Relaxed structures from a DFT study of these cases:
- a Si dangling bond (backed by two C and one N) with added SH near the interface of nitrided SiO2 on 4H-SiC(11-20)
- a Si dangling bond (backed by two C and one N) near the interface of nitrided SiO2 on 4H-SiC(11-20)

They can include metastable forms and reference structures, such as a clean host or a free molecule. Learned potentials proposed many of the starting structures, and made any amorphous part.

A periodic cell (C68H4N12O60SSi107), relaxed in HSE06:
252
Lattice="10.6618 0 0 0 10.0772 0 0.2082 1.0451 27.3764" pbc="T T T"
Si 2.635 0.172 0.615
C 2.725 2.133 0.585
Si 8.016 0.405 0.743
Si 0.952 2.885 0.656
Si 9.953 5.389 0.696
Si 6.202 7.817 0.728
C 6.305 9.691 0.719
Si 6.266 2.855 0.803
Si 4.595 5.287 0.8
Si 0.94 7.846 0.787
N 7.85 2.152 0.93
N 0.876 4.646 0.868
N 6.215 4.605 0.918
N 4.634 7.036 0.928
N 10.017 7.137 0.918
N 1.008 9.607 0.871
C 0.042 2.13 2.146
C 8.938 4.67 2.136
C 3.623 9.66 2.139
Si 0.079 0.241 2.185
Si 5.379 0.265 2.214
Si 3.584 2.746 2.217
Si 8.913 2.779 2.19
C 3.585 4.643 2.235
Si 1.821 5.275 2.214
Si 7.169 5.286 2.213
C 1.882 7.155 2.23
C 7.212 7.173 2.165
Si 3.653 7.754 2.221
Si 8.986 7.8 2.194
C 8.967 9.703 2.168
C 5.348 2.147 2.262
Si 2.724 0.22 3.718
Si 8.073 0.251 3.742
C 2.695 2.119 3.737
Si 0.921 2.754 3.729
Si 9.827 5.285 3.732
Si 6.305 7.8 3.74
C 0.943 9.689 3.749
C 6.291 9.693 3.738
C 8.066 2.153 3.76
Si 6.275 2.769 3.773
C 0.939 4.647 3.756
C 6.289 4.663 3.769
Si 4.5 5.277 3.771
C 4.525 7.177 3.775
C 9.838 7.186 3.758
Si 0.964 7.796 3.76
Si 0.065 0.243 5.287
Si 5.399 0.242 5.278
C 0.053 2.136 5.279
C 5.385 2.137 5.295
Si 3.604 2.753 5.279
Si 8.943 2.764 5.294
C 3.609 4.643 5.295
C 8.944 4.654 5.277
Si 1.833 5.276 5.287
Si 7.171 5.286 5.295
C 1.85 7.173 5.289
C 7.183 7.18 5.28
Si 3.627 7.799 5.294
Si 8.956 7.803 5.289
C 3.62 9.688 5.268
C 8.951 9.692 5.282
C 2.721 2.136 6.821
C 8.052 2.14 6.83
Si 0.946 2.76 6.814
Si 6.276 2.764 6.825
C 0.948 4.648 6.821
C 6.281 4.653 6.828
Si 4.504 5.28 6.825
Si 9.838 5.284 6.814
C 4.513 7.176 6.828
C 9.845 7.178 6.819
Si 0.958 7.8 6.818
Si 6.288 7.803 6.813
C 0.954 9.689 6.826
C 6.284 9.691 6.815
Si 2.729 10.32 6.814
Si 8.06 10.324 6.819
C 10.72 2.136 8.349
C 1.85 7.176 8.345
C 7.181 7.179 8.343
Si 8.955 7.802 8.348
Si 5.395 10.324 8.349
C 5.387 2.14 8.355
Si 3.612 2.762 8.361
Si 8.945 2.762 8.363
C 3.614 4.651 8.357
C 8.947 4.651 8.351
Si 1.839 5.282 8.351
Si 7.173 5.286 8.356
Si 3.624 7.802 8.359
C 3.619 9.691 8.354
C 8.952 9.691 8.355
Si 0.066 10.321 8.365
C 2.722 2.138 9.905
C 8.051 2.14 9.903
Si 0.943 2.757 9.885
Si 6.276 2.767 9.886
C 0.948 4.646 9.882
C 6.282 4.655 9.891
Si 4.509 5.284 9.886
Si 9.833 5.279 9.887
C 4.522 7.181 9.894
C 9.85 7.175 9.876
Si 0.966 7.798 9.875
Si 6.296 7.805 9.876
C 0.957 9.687 9.912
C 6.288 9.693 9.879
Si 2.734 10.319 9.9
Si 8.064 10.324 9.891
C 10.713 2.132 11.412
C 5.397 2.152 11.418
Si 3.608 2.766 11.445
Si 8.932 2.752 11.449
C 8.932 4.646 11.429
C 3.63 4.659 11.419
Si 1.846 5.272 11.408
Si 7.159 5.29 11.427
C 1.864 7.177 11.39
C 7.188 7.188 11.403
Si 3.644 7.801 11.435
Si 8.973 7.806 11.405
C 3.626 9.697 11.443
C 8.949 9.699 11.429
Si 5.411 10.329 11.412
Si 10.727 10.313 11.459
C 0.939 4.627 12.945
Si 9.858 5.298 12.928
C 9.902 7.181 12.924
Si 1.006 7.792 12.938
C 2.681 2.143 13.017
C 8.038 2.136 13.041
Si 0.912 2.724 12.965
Si 6.261 2.772 12.979
C 6.276 4.663 13.006
Si 4.489 5.289 12.98
C 4.566 7.173 13
Si 6.332 7.802 12.961
C 6.307 9.701 12.959
Si 2.716 10.335 12.984
Si 8.085 10.309 12.998
C 0.962 9.678 13.054
N 5.221 2.137 14.242
N 2.016 7.102 14.195
N 10.604 2.005 14.261
N 3.492 4.621 14.283
N 7.343 7.145 14.25
N 9.026 9.588 14.331
Si 1.888 5.372 14.375
Si 7.255 5.39 14.447
Si 8.953 7.825 14.4
Si 5.339 10.455 14.373
Si 9.053 2.803 14.499
Si 3.643 2.872 14.457
C 9.02 4.697 14.515
Si 3.584 7.811 14.457
C 3.646 9.677 14.463
Si 10.623 10.338 14.54
H 3.133 10.033 15.365
O 6.257 10.099 15.642
O 0.929 5.169 15.696
O 9.674 7.14 15.705
O 6.478 4.957 15.796
Si 9.999 5.533 15.887
O 4.117 7.254 15.885
O 3.136 2.521 15.985
O 0.448 9.927 16.07
H 8.476 0.986 16.164
S 8.425 2.301 16.431
O 4.13 4.669 17.065
Si 5.715 5.007 17.198
Si 6.23 9.939 17.222
Si 3.273 3.345 17.396
O 9.538 5.143 17.384
Si 4.537 7.486 17.422
O 4.983 9.017 17.608
O 7.63 9.297 17.641
Si 0.515 9.96 17.711
O 5.777 6.509 17.773
O 6.136 1.264 17.95
O 1.829 3.616 18.035
O 0.474 1.412 18.172
O 6.346 3.923 18.204
O 1.892 9.325 18.269
O 3.339 7.223 18.47
O 9.988 9.194 18.514
O 4.099 2.587 18.572
Si 5.704 2.555 18.772
Si 0.913 2.698 19.007
Si 9.837 5.041 18.964
Si 8.457 9.311 19.021
O 0.414 6.018 19.342
Si 2.701 8.423 19.345
O 10.246 3.535 19.376
O 8.578 5.519 19.872
O 7.881 8.061 19.858
O 8.203 10.637 19.927
O 3.915 9.218 20.053
O 1.755 2.288 20.317
O 6.24 2.388 20.271
O 1.76 7.864 20.537
Si 0.636 6.743 20.773
Si 8.411 6.862 20.781
Si 7.146 1.235 20.962
O 9.882 7.36 21.263
Si 4.519 9.758 21.444
O 6.094 10.158 21.421
O 3.69 1.023 21.743
Si 2.328 1.866 21.747
O 1.015 5.665 21.921
O 7.442 6.603 22.036
O 8.002 1.964 22.131
O 1.164 1.002 22.484
O 4.288 8.606 22.552
O 2.696 3.151 22.663
O 9.646 4.103 22.664
O 6.97 4.218 22.972
Si 8.287 3.27 23.054
Si 10.818 5.124 23.185
Si 6.82 5.798 23.307
O 5.289 6.323 23.564
Si 4.928 7.899 23.848
O 10.174 6.338 24.003
O 6.384 8.538 24.07
Si 1.02 10.851 24.077
Si 2.325 3.381 24.216
O 1.184 4.503 24.253
O 1.897 9.589 24.53
O 10.134 10.735 24.451
O 8.555 2.777 24.578
O 7.678 5.99 24.677
O 1.665 2.047 24.839
O 7.561 10.515 25.033
O 3.595 3.758 25.12
Si 9.088 6.654 25.131
O 3.997 8.238 25.14
O 8.879 8.252 25.054
Si 8.887 1.332 25.206
Si 7.427 8.928 25.209
Si 2.839 9.183 25.776
Si 4.046 3.999 26.646
O 9.529 6.131 26.599
O 6.908 8.402 26.638
O 3.384 10.495 26.627
O 9.162 1.329 26.791
H 0.423 3.62 26.796
O 1.883 8.379 26.804
O 5.595 3.478 26.853
O 4.119 5.624 26.87
H 5.976 11.082 27.204

A periodic cell (C68H4N12O60SSi107, charge +1, net moment 1 μB), relaxed in HSE06:
252
Lattice="10.6618 0 0 0 10.0772 0 0.2082 1.0451 27.3764" pbc="T T T"
Si 2.635 0.172 0.601
C 2.726 2.133 0.579
Si 0.954 2.885 0.645
Si 8.018 0.407 0.73
Si 9.953 5.391 0.684
Si 6.204 7.818 0.715
C 6.306 9.692 0.712
Si 6.268 2.857 0.793
Si 4.596 5.288 0.79
Si 0.941 7.846 0.776
N 7.85 2.153 0.929
N 0.876 4.645 0.866
N 6.214 4.606 0.916
N 4.636 7.037 0.926
N 10.02 7.137 0.916
N 1.01 9.607 0.869
C 0.043 2.131 2.142
C 8.939 4.671 2.133
C 3.623 9.661 2.135
Si 0.079 0.243 2.174
Si 5.38 0.267 2.202
Si 3.583 2.747 2.206
Si 8.913 2.781 2.181
C 3.585 4.644 2.231
Si 1.821 5.277 2.204
Si 7.169 5.288 2.203
C 1.883 7.156 2.226
C 7.213 7.175 2.161
Si 3.653 7.755 2.21
Si 8.987 7.802 2.183
C 8.967 9.704 2.164
C 5.348 2.148 2.258
Si 2.725 0.222 3.707
Si 8.075 0.253 3.73
C 2.696 2.12 3.734
Si 0.919 2.756 3.72
Si 9.824 5.288 3.722
Si 6.307 7.802 3.729
C 0.944 9.689 3.747
C 6.292 9.694 3.734
C 8.067 2.154 3.757
Si 6.272 2.772 3.765
C 0.939 4.648 3.753
C 6.29 4.664 3.766
Si 4.497 5.279 3.761
C 4.526 7.178 3.772
C 9.838 7.187 3.754
Si 0.965 7.797 3.751
Si 0.068 0.245 5.279
Si 5.402 0.245 5.269
C 0.054 2.137 5.276
C 5.386 2.138 5.293
Si 3.599 2.755 5.273
Si 8.938 2.768 5.288
C 3.611 4.644 5.292
C 8.947 4.655 5.274
Si 1.829 5.278 5.28
Si 7.166 5.29 5.289
C 1.85 7.173 5.287
C 7.183 7.181 5.277
Si 3.629 7.802 5.287
Si 8.959 7.806 5.282
C 3.62 9.69 5.266
C 8.95 9.693 5.279
C 2.722 2.137 6.82
C 8.054 2.142 6.829
Si 0.939 2.763 6.812
Si 6.27 2.767 6.823
C 0.95 4.65 6.82
C 6.283 4.655 6.827
Si 4.498 5.283 6.823
Si 9.831 5.287 6.812
C 4.513 7.177 6.827
C 9.844 7.178 6.818
Si 0.962 7.803 6.816
Si 6.291 7.806 6.81
C 0.953 9.69 6.826
C 6.283 9.693 6.814
Si 2.731 10.322 6.811
Si 8.064 10.327 6.815
C 10.721 2.137 8.35
C 1.85 7.177 8.345
C 7.18 7.18 8.343
C 5.388 2.142 8.354
Si 3.605 2.765 8.363
Si 8.938 2.765 8.366
C 3.616 4.652 8.357
C 8.949 4.652 8.352
Si 1.833 5.285 8.354
Si 7.167 5.29 8.359
Si 3.627 7.805 8.362
Si 8.959 7.805 8.351
C 3.618 9.693 8.355
C 8.951 9.693 8.354
Si 0.069 10.323 8.368
Si 5.397 10.327 8.351
C 2.722 2.14 9.906
C 8.051 2.142 9.905
Si 0.938 2.76 9.892
Si 6.271 2.77 9.891
C 0.948 4.649 9.884
C 6.284 4.658 9.892
Si 4.505 5.288 9.893
Si 9.829 5.282 9.894
C 4.522 7.182 9.896
C 9.85 7.176 9.877
Si 0.968 7.802 9.882
Si 6.298 7.809 9.882
C 0.957 9.689 9.914
C 6.287 9.695 9.88
Si 2.735 10.322 9.907
Si 8.066 10.328 9.898
C 10.713 2.134 11.415
C 5.397 2.154 11.419
C 8.933 4.648 11.432
C 3.631 4.661 11.422
Si 1.844 5.275 11.416
Si 7.157 5.293 11.436
C 1.865 7.179 11.393
C 7.188 7.19 11.405
Si 3.645 7.803 11.445
Si 8.974 7.81 11.413
C 3.625 9.7 11.446
C 8.949 9.701 11.431
Si 5.412 10.332 11.421
Si 3.605 2.769 11.454
Si 8.929 2.754 11.458
Si 10.728 10.316 11.47
C 0.939 4.63 12.948
Si 9.856 5.301 12.938
C 9.902 7.184 12.926
Si 1.006 7.795 12.947
C 2.681 2.146 13.019
C 8.039 2.139 13.043
Si 0.912 2.726 12.974
Si 6.261 2.775 12.986
C 6.276 4.666 13.009
Si 4.489 5.292 12.989
C 4.566 7.176 13.003
Si 6.332 7.806 12.971
C 6.308 9.703 12.961
Si 2.716 10.338 12.994
Si 8.085 10.312 13.008
C 0.962 9.681 13.057
N 5.22 2.139 14.241
N 2.017 7.104 14.196
N 10.602 2.006 14.262
N 3.491 4.623 14.284
N 7.344 7.146 14.252
N 9.028 9.59 14.331
Si 1.888 5.375 14.385
Si 8.953 7.828 14.409
Si 5.341 10.457 14.383
Si 9.053 2.806 14.51
Si 3.644 2.874 14.468
C 9.019 4.7 14.519
Si 7.254 5.391 14.458
Si 3.585 7.813 14.467
C 3.647 9.68 14.468
Si 10.624 10.34 14.552
H 3.136 10.034 15.372
O 6.266 10.098 15.642
O 0.927 5.17 15.698
O 9.678 7.142 15.706
O 6.471 4.955 15.796
Si 9.999 5.535 15.899
O 4.122 7.25 15.884
O 3.136 2.52 15.988
O 0.45 9.922 16.071
H 8.477 0.991 16.185
S 8.417 2.31 16.435
O 4.129 4.666 17.063
Si 5.713 5.004 17.206
Si 6.233 9.938 17.227
Si 3.272 3.343 17.406
O 9.531 5.144 17.387
Si 4.538 7.485 17.427
O 4.983 9.018 17.6
O 7.634 9.298 17.641
Si 0.517 9.957 17.718
O 5.779 6.509 17.773
O 6.136 1.269 17.942
O 1.825 3.613 18.032
O 0.467 1.413 18.162
O 6.346 3.921 18.207
O 1.897 9.328 18.27
O 3.334 7.22 18.464
O 9.99 9.187 18.513
O 4.099 2.585 18.578
Si 5.705 2.553 18.778
Si 0.907 2.695 19.005
Si 9.832 5.037 18.971
Si 8.459 9.306 19.025
O 0.411 6.014 19.343
Si 2.701 8.42 19.348
O 10.24 3.529 19.373
O 8.572 5.514 19.875
O 7.879 8.055 19.856
O 8.206 10.633 19.927
O 3.923 9.205 20.05
O 1.75 2.28 20.311
O 6.242 2.381 20.273
O 1.758 7.862 20.536
Si 0.635 6.74 20.773
Si 8.409 6.859 20.783
Si 7.149 1.228 20.965
O 9.88 7.355 21.265
Si 4.521 9.752 21.442
O 6.097 10.15 21.422
O 3.69 1.017 21.733
Si 2.328 1.859 21.739
O 1.017 5.661 21.92
O 7.44 6.602 22.039
O 8.003 1.956 22.136
O 1.165 0.996 22.479
O 4.285 8.605 22.554
O 2.696 3.145 22.655
O 9.646 4.099 22.66
O 6.97 4.212 22.973
Si 8.288 3.266 23.051
Si 10.82 5.117 23.181
Si 6.818 5.792 23.305
O 5.289 6.318 23.567
Si 4.93 7.895 23.844
O 10.178 6.331 24.003
O 6.385 8.537 24.068
Si 1.023 10.845 24.07
Si 2.325 3.374 24.206
O 1.182 4.494 24.251
O 1.897 9.582 24.527
O 10.139 10.728 24.453
O 8.559 2.775 24.578
O 7.675 5.986 24.678
O 1.672 2.038 24.837
O 7.564 10.512 25.044
O 3.595 3.754 25.113
Si 9.086 6.648 25.122
O 4.005 8.233 25.144
O 8.883 8.247 25.055
Si 8.892 1.33 25.2
Si 7.431 8.924 25.202
Si 2.843 9.177 25.766
Si 4.047 3.999 26.632
O 9.524 6.128 26.597
O 6.912 8.397 26.636
O 3.386 10.49 26.625
O 9.17 1.332 26.79
H 0.419 3.617 26.79
O 1.89 8.376 26.804
O 5.595 3.477 26.851
O 4.117 5.622 26.867
H 5.98 11.082 27.195
